First-principles data

* VCrB2 (Amm2), P = 5 GPa: HSE12s (remark: without LO-TO splitting) highest zone-center phonon frequency 824 cm-1
* CuSnF6 (P-1), [010] axis strained by -4.5%, remaining dimensions unchanged: DFT-PBEsol (remark: without LO-TO splitting) highest zone-center phonon frequency 582 cm-1
* ordered ScSe0.5S0.5 (R-3m): DFT-HSE06 (remark: without LO-TO splitting) highest zone-center phonon frequency 356 cm-1
* Y2IrSi (Amm2), +1% [001] uniaxial strain: PET-OMat-S (machine-learned potential) (remark: without LO-TO splitting) highest zone-center phonon frequency 312 cm-1
* TaTi2W3 (P4/mmm): PET-OMat-S (machine-learned potential) (remark: without LO-TO splitting) highest zone-center phonon frequency 250 cm-1
* Mn6SiGe2 (P-62m): DFT-PBEsol (remark: without LO-TO splitting) highest zone-center phonon frequency 487 cm-1
* magnesium bromide (MgBr2) (R-3m): HSE06+D3 (remark: without LO-TO splitting) highest zone-center phonon frequency 305 cm-1
* Ga2AlBP4 (Amm2), -3% [010] uniaxial strain: r2SCAN+D4 (remark: without LO-TO splitting) highest zone-center phonon frequency 646 cm-1
* Zr2PtPdSi2 (P-6m2): DFT-PBEsol (remark: without LO-TO splitting) highest zone-center phonon frequency 362 cm-1
* RuTeF (P3m1): r2SCAN+rVV10 (remark: without LO-TO splitting) highest zone-center phonon frequency 317 cm-1
* HgAl2 (Fm-3m), on the lattice of AuAl2: HSE12+SOC (remark: without LO-TO splitting) highest zone-center phonon frequency 292 cm-1
* Cu2Ga2Se3Te (C2): DFT-HSE06 (remark: without LO-TO splitting) highest zone-center phonon frequency 242 cm-1